Simulation summary

Crystal, Space group, Method, Remark, Energy of mixing from Al2AsSb and Al2PSb in the R3m structure [meV/atom]
Al8As3PSb4, No. 160, PBE, doubtful: it includes the strain energy of another functional's geometry, 1.118
Al6AsP2Sb3, Cm, PBE, doubtful: it includes the strain energy of another functional's geometry, -0.404